Calculated properties

orthorhombic Cs2AuAs in Cmcm (at 2 gigapascals) was studied in HISS+SOC, where its calculated direct band gap equals 1.503 eV.
TaPd in Pmma was studied in rev-vdW-DF2, where its formation energy per atom equals -0.27 eV atom⁻¹.
Within MACE-MPA-0 (machine-learned potential), trigonal CaIrRhO6 in P312 is found to have a formation energy per atom of -1.41 eV atom⁻¹.
Within TM, ZrS in P4/nmm (+1.6% biaxial strain in the (110) plane) (remark: doubtful) is found to have an average Fermi velocity of 4.414 10⁵ m/s.
Within HSE06, 6H-SiC in P63mc is found to have a calculated direct band gap of 4.156 eV. As measured, SiC (3C, F-43m) has a smallest direct gap of 6.0 eV (298 K).
LiMg2AlSe4 in I-4 was studied in PBEsol, where its isotropic shear modulus μ (Hill approximation) equals 16.28 GPa, its E_VRH equals 43.47 GPa, its second-order elastic constant C11 equals 57.35 GPa, its second-order elastic constant C12 equals 38.56 GPa and its second-order elastic constant C13 equals 36.77 GPa.
trigonal Mg2Al2S3Te2 in P-3m1 (at 4.5 gigapascals) was studied in r²SCAN+D4, where its atomic volume equals 21.9 Å3/atom.
Ta3Be2 in P4/mbm was studied in PET-OMAD-S (machine-learned potential), where its atomic volume equals 13.8 Å3/atom.
trigonal CaLa2Te3 in P-3m1 (+5.4% [0001]/[1-100] shear strain) was studied in PBEsol (remark: without LO-TO splitting), where its ω_max(Γ) equals 208 cm-1.
rhombohedral Cs2K2CdP2 in R-3m was studied in optB88-vdW, where its calculated band gap Eg equals 0.72 eV.
Within HSE03, hexagonal Fe3GaSi2 in P6/mmm is found to have a calculated band gap Eg of 0.00 eV.
Within PET-MAD-S 1.6 (machine-learned potential), rock salt TiN in Fm-3m (ε_biax = +2% in the (111) plane, all other strains zero) is found to have an E_strain of 13.10 meV/atom and an average in-plane stress (tensile positive) of 10.65 GPa.
Within r²SCAN+D3(BJ), cubic MgYCuGa in F-43m is found to have an electronic density of states near the Fermi level (within about 0.2 eV) of 0.314 states/eV per atom, an average Fermi velocity of 8.002 10⁵ m/s, a Drude plasma energy ħω_p averaged over directions of 5.479 eV and a direction-averaged ρλ of 13.92 10⁻¹⁶ Ω m².
Within r2SCAN, MgNb2Si2 in P4/mbm is found to have an electronic density of states near the Fermi level (within about 0.2 eV) of 0.604 states/eV per atom.
Ba4O3 in P-43m was studied in r²SCAN+D3(BJ), where its atomic volume equals 31.4 Å3/atom.
Within PBEsol, Cs4I3F in Pm-3m (remark: doubtful: the cell and its end members may not have kept one structure) is found to have an energy relative to the composition-weighted average of CsF and CsI in their Fm-3m forms of 130.6 meV/atom.